Calculated properties

At the LDA level, monoclinic Ta3NbN4O4 (#5) (remark: doubtful: it includes the strain energy of another functional's geometry) shows an energy of mixing from TaNO and NbNO in the I41md structure of 0.063 meV/atom.